Task: estimate the GGA-PBEsol result for epsilon-FeSi (P213) (-0.8% biaxial strain in the (001) plane).
Answer: cell volume per atom 10.6 Å³ per atom